DFT results

hexagonal Ba5 Ga6 (space group #187) by PBEsol -> density of states within about 0.4 eV of the Fermi level 0.605 states/eV per atom, shear modulus (Hill average) 19.42 GPa, Young's modulus (Hill average) 48.32 GPa, elastic constant C11 61.42 GPa, elastic constant C12 11.94 GPa, elastic constant C13 18.70 GPa
trigonal ordered Sn0.75Si0.75Ge0.5C (space group #156), at 1 GPa by HSE06 -> density of states within about 0.4 eV of the Fermi level 0.110 states/eV per atom
hexagonal Al1 C2 Cr2 Ti1 (space group #194) by r²SCAN -> density of states within about 0.4 eV of the Fermi level 0.471 states/eV per atom, spin polarisation near the Fermi level 40.20 %, shear modulus (Hill average) 117.1 GPa, Young's modulus (Hill average) 280.9 GPa, elastic constant C11 310.5 GPa, elastic constant C12 75.28 GPa [observed: shear modulus 133 GPa (ceramic), Young's modulus 315 GPa (ceramic)]
tetragonal Se4 Si1 Zr1 (space group #88) by LDA -> density of states within about 0.4 eV of the Fermi level 0.195 states/eV per atom
tetragonal Ba1 H1 S2 V1 (space group #123) by r²SCAN -> density of states within about 0.4 eV of the Fermi level 0.434 states/eV per atom, largest spin moment on one atom 1.856 μB
orthorhombic ordered Sr0.5Ca1.5IrAgN (space group #65) by r2SCAN+SOC -> density of states within about 0.4 eV of the Fermi level 0.375 states/eV per atom, energy relative to the Fmmm order -9.851 meV/atom
orthorhombic Au4 Ba1 Se3 (space group #63) by r²SCAN -> density of states within about 0.4 eV of the Fermi level 0.215 states/eV per atom
TiV2CrN4 (space group Cmmm) by r²SCAN (remark: doubtful: the run may have ended in a false, metastable or unconverged electronic or spin state) -> density of states within about 0.4 eV of the Fermi level 0.612 states/eV per atom, spin polarisation near the Fermi level 43.50 %, largest spin moment on one atom 2.613 μB